GeBi2Se4 (No. 166) | HSE06 | computed energy band gap 0.86 eV
Zn3HgSTe3(0 1 0) slab (No. 38), film thickness 17.0 Å | SevenNet-0 (machine-learned potential) | surface energy γ 0.20 J/m²
SnZr2 (No. 194), Mo_Zr (11-fold site), 1 of 24 replaced | PBEsol | DOS within ~0.4 eV of EF 0.715 states/eV per atom
Cu5P2 (No. 72) | PBEsol | heat of formation -0.06 eV atom⁻¹
Al3GaIn2As6 (No. 157) | MS0 | computed largest gap near EF 1.127 eV | computed energy separation between the highest filled and lowest empty states 1.127 eV
MgHgPbSiP4 (I-4) | HSE06 | direction-averaged hole mass mh (harmonic mean) 0.292 m0 | energy relative to the composition-weighted average of MgHgSi2P4 and MgHgPb2P4 in their I-4 forms 3.694 meV/atom
Co2TiSe3 (No. 11), isolated sheet, 1-layer slab | r2SCAN | spin polarisation of the electronic states near the Fermi level -73.73 % | maximum site-projected spin moment 1.891 Bohr magnetons
MoW2Nb (No. 71) | PET-OMat-S (machine-learned potential) | volume per atom 16.5 Å3/atom
MoWS2Te2 (No. 164), neutral V_Te (site 2 of 2), calculated in a cell of 48 atoms | r²SCAN+rVV10 | average outward breathing displacement of the defect's nearest neighbours -0.100 Å | max. displacement of host atoms 0.130 Å
PdAu3In2 (C2/m), (100) surface, 5.9 Å film | r2SCAN | DOS within ~0.2 eV of EF 0.282 states/eV per atom
Zn5Ag2Ni (No. 139), neutral V_Zn (13-fold site), calculated in a cell of 32 atoms | vdW-DF2 | DOS within ~0.4 eV of EF 0.272 states/eV per atom
Sc2HfIr9 (P4/mmm), neutral B interstitial, 24-atom cell | r²SCAN+D3(BJ) | DOS within ~0.4 eV of EF 0.694 states/eV per atom
CoPTe (No. 61) | LDA+U | computed energy band gap 0.21 eV
Cu3Fe2Ni3 (No. 65) | PBEsol+SOC | net magnetic moment μ 0.96 μB/atom
Zn3PtY2 (No. 25), Al_Zn (next to 2 Pt and 1 Zn), 1 of 24 replaced | vdW-DF3-opt1 | DOS within ~0.4 eV of EF 0.652 states/eV per atom
Al8Co4Sc (No. 139), neutral Al_Co, 26-atom supercell, referenced to the pure elements | LDA (remark: doubtful: it includes the strain energy of another functional's geometry) | E_form 1.00 eV
AuGa (Pnma), (100) surface, 12.1 Å film | PBEsol+D3 (remark: doubtful) | DOS within ~0.2 eV of EF 0.325 states/eV per atom
NiPtCa2N (No. 123), Pd_Pt, 1 of 6 replaced | r2SCAN | substitution energy E_sub 0.50 eV
Hg3STe2(0 1 0) slab (No. 36), film thickness 7.7 Å | HSE06 | computed energy band gap 1.42 eV
In6P5As (Pm), neutral P vacancy (site 5 of 5), 24-atom cell, from the pure elements | SevenNet-0 (machine-learned potential) | E_form 1.77 eV
SrNi2Al9 (P6/mmm), Pd substituting for Ni, 1 in 12 | LDA | DOS within ~0.4 eV of EF 0.349 states/eV per atom
Ba2LaRuO6 (P-1) | r2SCAN (remark: not the ground state) | lattice constant a 6.024 Å | unit-cell parameter b 6.026 Å | lattice constant c 6.059 Å
Ti2AlC MAX phase (P63/mmc), Cr substituting for Ti, 1 in 16 | PBEsol | substitution energy E_sub 1.10 eV
WSTe (No. 6) | sX-LDA | computed Eg^dir 1.296 eV | direction-averaged hole mass mh (harmonic mean) 1.373 m0